Calculated properties

r²SCAN gives cubic BeFe2Si in Fm-3m (spin polarization neglected) a formation energy of -0.1 eV/atom.